The Ba_Hf–Ba_Hf complex in m-hafnium(IV) oxide was studied in HSE06 (remark: a lower state of Ba_Hf–Ba_Hf(+1) may be missing), where its ε(+1/0) − Ev equals 0.68 eV and its Ec − ε(+1/0) equals 5.00 eV. Cl_O in CdMg5O6 [C2/m, no. 12] (Wyckoff position 8j (0.24, 0.18, 0.24)) was studied in HSE06, where its ε(+1/0) − Ev equals 4.53 eV and its Ec − ε(+1/0) equals 0.03 eV. S_Se in Mg6SeS5 [C2/m, no. 12] was studied in r2SCAN with HSE06 band edges, where its ε(+1/0) − Ev equals 0.10 eV and its Ec − ε(+1/0) equals 3.44 eV. Within DD-RSH-CAM, O vacancy in stibioclaudetite (SbAsO3) [P21/c] (site 4e at 0.14 0.21 0.57) (remark: further charges may be stable) is found to have an ε(+2/0) − Ev of 2.21 eV, an Ec − ε(+2/0) of 3.18 eV, an ε(0/-2) − Ev of 4.44 eV and an Ec − ε(0/-2) of 0.94 eV. O_Bi in Bi2CaBa2 [Cmc21, no. 36] (4a (0, 0.18, 0.74)) was studied in HSE06, where its ε(+1/0) − Ev equals 1.09 eV and its Ec − ε(+1/0) equals 0.27 eV. C_Al in α-aluminum(III) oxide [R-3c, no. 167] was studied in r2SCAN (remark: the host may rearrange around C_Al(-3)), where its ε(-1/-3) − Ev equals 5.21 eV. Within HSE06, Ca vacancy in CaMgGe [Pnma] is found to have an ε(0/-1) − Ev of 0.00 eV, an Ec − ε(0/-1) of 0.29 eV, an ε(-1/-2) − Ev of 0.02 eV and an Ec − ε(-1/-2) of 0.27 eV. Within PBE0, C on O's site in monoclinic ZrO2 [P21/c] (remark: C_O(+6) may not be converged; the host may rearrange around C_O(+4)) is found to have an ε(+6/+4) − Ev of 2.84 eV.